First-principles data

When a (11-20) slab of rhombohedral GaAlAsSb (R3m, #160) (6.3 Å film) is calculated with HSE06@PBE, the valence band maximum below the vacuum level is 5.2 eV.
When a neutral vacancy on the Sn sublattice in a sheet of barium tetrafluorostannate (24-site supercell) is calculated with PBE+D3 (remark: doubtful), the valence band maximum below the vacuum level is 6.0 eV.
When a (100) slab of gallium sesquioxide (Ga<sub>2</sub>O<sub>3</sub>) (about 12 Å thick) is calculated with PBE, the valence band maximum below the vacuum level is 7.0 eV.
We ran r2SCAN on the (010) surface of RuAs4 (P21/c) (10.2 Å film) and found that its valence band maximum below the vacuum level is 5.0 eV.
When a (110) slab of chalcopyrite magnesium germanium diarsenide (6.3 Å film) is calculated with r2SCAN, the valence band maximum below the vacuum level is 5.3 eV.
We ran HSE06 on a 2D sheet of diantimony triselenide (Sb<sub>2</sub>Se<sub>3</sub>) and found that its valence band maximum below the vacuum level is 5.5 eV.
Experiment gives SiO2 (amorphous) an ionisation energy of 9.4 eV. When the (110) surface of orthorhombic tridymite (SiO2) (C2221) (13.2 Å film) is calculated with PBE+D3(BJ), the valence band maximum below the vacuum level is 6.5 eV.
We ran PBE on a (010) slab of orthorhombic SnGeO<sub>4</sub> (Cmmm, #65) (10.0 Å film) and found that its valence band maximum below the vacuum level is 7.2 eV.
When a 2D sheet of monoclinic In<sub>2</sub>SeS (Pm, #6) (1 layer) is calculated with LDA, the valence band maximum below the vacuum level is 6.1 eV.
We ran r2SCAN on a sheet of HfSSe (C2/m) (2 layers) and found that its valence band maximum below the vacuum level is 6.0 eV.
When a (11-20) slab of trigonal InGaAlN<sub>3</sub> (P3m1, #156) (4.9 Å film) is calculated with PBE+D3, the valence band maximum below the vacuum level is 5.1 eV.
When a (0001) slab of A-type lutetium sesquioxide (5.8 Å film) is calculated with r2SCAN, the valence band maximum below the vacuum level is 7.0 eV.
We ran LDA on a sheet of Sn3GeSSe7 (Pm) (2 layers) and found that its valence band maximum below the vacuum level is 6.1 eV.
We ran revPBE on a (100) slab of orthorhombic dipotassium trisulfide (K<sub>2</sub>S<sub>3</sub>) (Cmc2<sub>1</sub>, #36) (14.3 Å film) and found that its valence band maximum below the vacuum level is 4.5 eV.
When a (11-20) slab of rhombohedral GaAlNAs (R3m, #160) (7.1 Å film) is calculated with PBEsol, the valence band maximum below the vacuum level is 5.0 eV.
When a 2D sheet of WMoS<sub>4</sub> is calculated with PBEsol, the valence band maximum below the vacuum level is 5.8 eV.
When a (11-20) slab of magnesium telluride (MgTe) (about 9 Å thick, with S for the outermost Te) is calculated with LAK, the valence band maximum below the vacuum level is 6.4 eV.
When a (110) slab of germanium-IV (9.8 Å film, hydrogen-capped) is calculated with optB86b-vdW, the valence band maximum below the vacuum level is 4.4 eV.
We ran HSE06 on the (010) surface of ZnTiO3 (Pna21) (5.1 Å film) and found that its valence band maximum below the vacuum level is 7.5 eV.
When a (010) slab of orthorhombic YScInN<sub>3</sub> (Imm2, #44) (7.0 Å film) is calculated with LDA, the valence band maximum below the vacuum level is 4.0 eV.
We ran PBE on a (110) slab of tetragonal WSiO<sub>4</sub> (I4<sub>1</sub>md, #109) (4.3 Å film) and found that its valence band maximum below the vacuum level is 5.8 eV.
When a (11-20) slab of rhombohedral germanium(II) telluride (8.5 Å film) is calculated with RPBE, the valence band maximum below the vacuum level is 4.8 eV.
We ran PBE on the (11-20) surface of GaAlN2 (P3m1) (7.9 Å film) and found that its valence band maximum below the vacuum level is 5.7 eV.
When a 2D sheet of ZrSn<sub>2</sub>S<sub>6</sub> is calculated with r2SCAN, the valence band maximum below the vacuum level is 7.0 eV.